Simulation summary

1. NbRu3O8 (space group Cmmm), -3% uniaxial strain along [100]: PBE lattice parameter a 6.482 Å, b-axis length 6.682 Å, unit-cell edge length c 6.048 Å, crystal density 6.644 g/cm³, average distance from each atom to its closest neighbor 1.968 Å, shortest Ru–neighbor distance in the first coordination shell 1.900 Å
2. Cu$_3$TeS$_3$Cl (space group #160), (11-20)-plane biaxial strain: +0.5%: LDA calculated direct gap E$_g$,dir 0.799 eV
3. NiCu (space group #141), (001)-plane biaxial strain: +2.25%: PBE N(E$_F$) 1.074 states/eV per atom, average Fermi velocity 1.894 10⁵ m/s, E$_{strain}$ 4.137 meV atom⁻¹
4. TlGaSeTe (space group #69), [100] axis strained uniaxially by -2%: HSE06@PBE calculated band gap E$_g$ 0.8 eV
5. NaSc2LiO4 (space group C2/m): PBE (remark: doubtful) effective mass of electrons 1.17 m_e
6. Zr$_3$Si$_3$N$_8$ (space group #146), (0001)-plane biaxial strain: +2.4%: HSE06@PBE calculated band gap E$_g$ 3.8 eV
7. rock-salt hafnium(IV) carbide (space group #225): r2SCAN bulk modulus B$_0$ 251 GPa [lab value: bulk modulus = 243 GPa (rock salt, single crystal, from measured single-crystal elastic constants)]
8. SrScGeH (space group #187): LDA bulk modulus B$_0$ 59 GPa
9. NiMo (space group P4/mmm), on the lattice of NiCu: PBEsol average distance from each atom to its closest neighbor 2.464 Å, average Mo-site bond length (12 nearest neighbors) 2.479 Å
10. Sc$_3$GaO$_6$ (space group #146): r2SCAN+D3(BJ)-ATM (remark: doubtful) effective mass of electrons 0.90 m_e
11. HfPtNi$_2$Si$_4$ (space group #6): SCAN (remark: doubtful: it includes the strain energy of another functional's geometry) formation energy from the elements -0.5 eV/atom
12. SnSi$_2$GeO$_8$ (space group #3): PBE+D3(BJ) (remark: doubtful: it includes the strain energy of another functional's geometry) formation energy from the elements -2.1 eV/atom
13. ScYN2 (space group P4/mmm): r2SCAN (remark: doubtful) effective mass of electrons 0.23 m_e
14. Hf$_2$CSi (space group #166): SevenNet-0 (machine-learned potential) atomic volume 16 A^3/atom
15. HfZr$_3$Ru$_2$N$_6$ (space group #164): MACE-MPA-0 (machine-learned potential) G$_{VRH}$ 95.55 GPa, E$_{VRH}$ 252.5 GPa, single-crystal elastic constant C11 362.3 GPa, single-crystal elastic constant C12 157.2 GPa, single-crystal elastic constant C13 153.1 GPa, single-crystal elastic constant C33 482.1 GPa
16. Mg4TeSeS2 (space group Cm): revPBE effective mass of electrons 0.23 m_e
17. La$_2$Ge (space group #194): PBEsol formation energy from the elements -0.6 eV/atom
18. TaTiN$_2$ (space group #44): PBE average DOS within approximately ±0.2 eV of the Fermi level 0.678 states/eV per atom, average Fermi velocity 2.482 10⁵ m/s
19. Ti3P-type Nb3Si (space group P42/n): MACE-MPA-0 (machine-learned potential) formation energy from the elements -0.5 eV/atom
20. LaMn$_2$Li$_3$ (space group #191), [1-100] axis strained uniaxially by +1.2%: PBEsol average DOS within approximately ±0.4 eV of the Fermi level 0.802 states/eV per atom, maximum local spin moment 3.361 μB, E$_{strain}$ 0.429 meV atom⁻¹, uniaxial stress (+ tensile, − compressive) 0.533 GPa
21. rock-salt indium mononitride: PBEsol v$_L$ (polycrystal) 6.122 km/s, aggregate shear-wave velocity V$_S$ 3.510 km/s, Debye temperature Θ$_D$ from the average sound velocity 499.2 K [lab value: InN (P63mc): Debye temperature = 660 K (298 K)]
22. Sn3Zr3C4Ge2 (space group P3m1): PET-OMAD-S (machine-learned potential) (remark: doubtful: it includes the strain energy of another functional's geometry) formation energy from the elements 0.2 eV/atom
23. Zr$_3$Te$_2$S (space group #155): PBE atomic volume 22 A^3/atom
24. HfZr$_2$SnO$_8$ (space group #21): HSE06 calculated direct gap E$_g$,dir 5.785 eV
25. Nb$_2$CN (space group #166): LDA (VWN) average DOS within approximately ±0.4 eV of the Fermi level 0.327 states/eV per atom
26. W2Nb2S3Se5 (space group Pm): PBE+D3(BJ) atomic volume 20 A^3/atom
27. Hf2TiSiO8 (space group I-4m2): RPBE effective mass of electrons 1.70 m_e
28. TiPdPt$_2$Si$_3$Ge (space group #6), [001] axis strained uniaxially by -1.5%: PBEsol lattice parameter a 5.600 Å, b-axis length 3.587 Å, unit-cell edge length c 6.095 Å, crystal density 9.514 g/cm³, average distance from each atom to its closest neighbor 2.452 Å, shortest Pd–neighbor distance in the first coordination shell 2.421 Å
29. GeGaSbSe$_4$ (space group #119): PBEsol formation energy from the elements -0.2 eV/atom
30. cadmium germanium nitride (CdGeN$_2$) (space group #160): PBE crystal density 6.321 g/cm³, average distance from each atom to its closest neighbor 1.944 Å, lattice parameter a 3.338 Å, unit-cell edge length c 17.40 Å, mean distance between the Ge site and its first-shell neighbors 1.771 Å
31. Zr$_2$CN (space group #156): PBEsol formation energy from the elements -1.5 eV/atom
32. Li$_2$AgCrF$_6$ (space group #14): r2SCAN maximum local spin moment 2.870 μB